PbCaNb2O6 [#123] was studied in r²SCAN (remark: doubtful: it includes the strain energy of another functional's geometry), where its heat of formation equals -2.63 eV per atom. Within LDA, ordered CeSi0.5Ge0.5 [#31] is found to have a heat of formation of -0.60 eV per atom. Within PBE+U, BaGd2Se4 [#62] is found to have a heat of formation of -2.24 eV per atom. Within LDA, CdSnTe2 [#99] (remark: doubtful: it includes the strain energy of another functional's geometry) is found to have a heat of formation of 0.03 eV per atom. Within GGA-PBE, ordered Si0.5Sn0.5 [#221] is found to have a heat of formation of 0.48 eV per atom. Within PBEsol+D3(BJ), K3SbSe4 (potassium tetraselenoantimonate) [#161] (remark: doubtful: it includes the strain energy of another functional's geometry) is found to have a heat of formation of -0.80 eV per atom. Within GGA-PBE, AgCu2Ti2 [#160] is found to have a heat of formation of 0.11 eV per atom. Within LDA, SbGaSe2Te [#156] is found to have a heat of formation of -0.24 eV per atom.